DFT results

the gas-phase protolysis Al(CH3)2Cl + CH3CH2OH → Al(CH3CH2O)(CH3)Cl + CH4 / ωB97M-V//ωB97X-D3(BJ) (remark: this method missed its lab check on activation energies) / activation enthalpy at 298 K relative to the separated reactants on the singlet surface: -25.4 kJ/mol
vapor-phase ligand metathesis of WH(CH₃)₅ with SiH₄ giving WH₂(CH₃)₄ and SiH₃CH₃ / ωB97X-D3(BJ) / r(W–H) for the bond formed in the first product: 1.68 angstrom / BO_Mayer(W–H) of the new bond in product 1: 0.92 / Hirshfeld charge of W in the first product: 0.54 e / d(Si–C) of the new bond in the second product: 1.87 angstrom / MBO of the newly formed Si–C bond in product 2: 1.10 / partial atomic charge of silicon in the second product (Hirshfeld method): 0.31 e
ferroelectric SrBi₂Ta₂O₉, point defect Mn_Sr / r2SCAN with HSE06 band edges (remark: the carriers may be the host's own; a charge may not be stable; a further charge may be stable; this method missed its lab check) / most positive thermodynamically stable charge state: 4 e
oxygen vacancy close to the interface between nitrided SiO₂ and Si(001), 4.0 Å from interface 1 in a-SiO₂, coordinated by 2 Si / HSE06 hybrid DFT (remark: one site in one model) / total spin magnetisation in charge state +1: 1 μB / d(Si–Si), shortest across the vacancy in the +1 charge state: 4.18 angstrom / maximum on-site spin moment from Hirshfeld partitioning, on Si, charge state +1: 0.65 μB
cluster of 4 Zn atoms on the bare TaC(100) surface, not reacted with the substrate / DFT (PBEsol) (remark: the same calculation in r2SCAN+rVV10 missed its lab check) / E(heaped or upright) − E(flat-lying): 0.89 eV
SiH₃Cl on Si-terminated NbSi₂(10-12) with 3.9 preadsorbed N(CH₃)₂ per nm², A = 1.53 nm² / rev-vdW-DF2 (remark: an adsorbed state may be short-lived) / silicon–hydrogen bond length in the adsorbate: 1.49 angstrom / silicon–chlorine bond length in the adsorbate: 2.08 angstrom
alpha-quartz SiO2 [P3221], Hf on Si's site next to P on Si's site, charge 0, spin 1/2, about C1 symmetry, nucleus: Si with 4 O at 1.60 to 1.63 Å, 3.14 Å from the atom with the most spin / r2SCAN on HSE06 geometries (remark: this charge is never the stable one; the isotropic part lacks core polarization) / ²⁹Si isotropic hf coupling (A_xx + A_yy + A_zz)/3: -6.95 MHz / anisotropic ²⁹Si hyperfine constant b (A∥ = a + 2b): -1.90 MHz
orthorhombic hafnium oxide (HfO₂) [Pca2₁], (V_Hf + Hᵢ) complex, charge -1, C1 symmetry, local vibrational mode: the highest of 3, mainly a stretch of O-H / r2SCAN meta-GGA (remark: the neighbours' giving way would lower it by roughly 2%) / anharmonic fundamental wavenumber without mode coupling: 3310 cm^-1 / anharmonic first-overtone frequency: 6404 cm^-1 / anharmonic fundamental wavenumber with deuterium substituted for hydrogen: 2450 cm^-1 / hydrogen-to-deuterium ratio of anharmonic vibrational wavenumbers: 1.351 / relative anharmonic correction to the harmonic frequency: -5.7 %
m-ZrO₂, point defect Ti_Zr, M_tot = 2 μ_B at q = +2, M_tot = 1 μ_B at q = +1 / HISS (remark: the same atoms are lower as another defect; such values missed their lab check) / vertical emission energy for radiative electron capture at charge state +2: 3.92 eV
non-crystalline In–Ga–Zn oxide with [In]:[Ga]:[Zn] = 3:1:1, O atom (bonded to 2 In and 2 Zn at 1.98 to 2.13 Å), quenched, defect-free, sample ID 5 / r2SCAN with semicore states (remark: such values missed their lab check; a learned potential made the glass) / ¹⁷O quadrupolar coupling constant C_Q: -1.84 MHz
non-crystalline In–Ga–Zn oxide with [In]:[Ga]:[Zn] = 2:3:1, O atom (neighbours Ga at 1.86 Å (which has 4 O), Ga at 2.06 Å (6 O), In at 2.20 Å (5 O), In at 2.23 Å (5 O)), pristine structure from quench run 4, 1 eV line broadening, absolute energy scale set by the measured peak of ZnO / LAK with a full core hole on r2SCAN geometries (remark: such values missed their lab check; a learned potential made the glass) / O K-edge absorption onset at a cross section of 0.25 Mb: 532.23 eV / center of gravity of the O K-edge absorption from 528 to 548 eV: 538.57 eV / O K-edge XAS peak position (1st of 3 peaks): 533.5 eV / hν at the 2nd of 3 O K-edge absorption maxima: 537.8 eV / oxygen K-edge NEXAFS peak position (3rd peak out of 3): 544.7 eV
β-Ga₂O₃, (Be_Ga + S_O) complex, net charge +3, O and Ga sites with O–Ga bond lengths of 1.87–2.07 Å (×4) and 1.94–2.07 Å (×6) respectively / r2SCAN meta-GGA (remark: such values missed their lab check) / average initial-state O 1s core-level shift (CLS, binding-energy scale) from pristine bulk for 2 atoms in the shell 2.1 Å from the defect center, lower in value of the shell's 2 environments: 1.31 eV / O 1s BE(defective) − BE(pristine), initial state only, 2-atom mean for the higher-valued of 2 kinds of site at 2.1 Å from the defect centre: 2.86 eV / ΔE_B(O 1s) w.r.t. perfect bulk (initial-state approx., 1 atom, 2.6 Å from defect center): 0.99 eV / ΔE_B(O 1s) w.r.t. perfect bulk (initial-state approx., 1 atom, 3.0 Å from defect center): 1.48 eV / ΔE_B(O 1s) w.r.t. perfect bulk (initial-state approx., 1 atom, 3.6 Å from defect center): 0.85 eV / ΔE_B(O 1s) w.r.t. perfect bulk (initial-state approx., 1 atom, 3.8 Å from defect center): 1.02 eV